Calculations on a random mixed crystal of CuxAg1−xGaSe2 (x = 0.125) [I-42d, #122] with r2SCAN meta-GGA yield an average Cu–Se nearest-neighbor distance of 2.46 angstrom and an average Ag–Se nearest-neighbor distance of 2.64 angstrom.
Calculations on a vacant Sb site in rhombohedral GeSb2Te4 (at the allowed chemical potentials that minimize its formation energy) with r2SCAN+rVV10 with HSE06 band edges yield a formation energy (EF = Eg/2) of -0.11 eV.